* CaRbSbBr6 [P-31c, no. 163]: evGW0@r2SCAN computed band gap 5.35 eV
* Pt2RhNi3 [P3m1, no. 156]: r2SCAN computed band gap 0.00 eV
* AlIn5As2P4 [P1, no. 1]: HSE06 computed band gap 1.51 eV
* NiAs-type magnesium telluride, -1% uniaxial strain parallel to [11-20]: HSE06 computed band gap 1.49 eV [experimental value: unstrained MgTe (phase not stated): band gap 3.49 eV]
* Cu15Ir [P-6m2, no. 187]: HSE06 computed band gap 0.00 eV
* TlNa2PSe4 [I-42m, no. 121]: optPBE-vdW computed band gap 1.72 eV
* Mo2NiPt [Pmm2], at 2 GPa: LDA computed band gap 0.00 eV
* Bi2NiCs2 [Cmcm, no. 63]: r2SCANh computed band gap 0.93 eV
* ordered YP0.2As0.8 [Immm, no. 71], same cell size and shape as La5PAs4: PBEsol computed band gap 0.00 eV
* OsRu3Te4Se4 [C2/m, no. 12]: HSE06 computed band gap 0.56 eV
* TiPt3TeSe7 [P3m1, no. 156], pressure: 1 GPa: HSE06 computed band gap 0.00 eV
* Ni6CoSb [P4/mmm, no. 123], biaxially strained by -0.5% in the (110) plane: r2SCAN computed band gap 0.00 eV